Calculated properties

## SmCo2P2 (I4/mmm), -1.6% uniaxial strain along [001]
r²SCAN+SOC results
theoretical band gap: 0.00 eV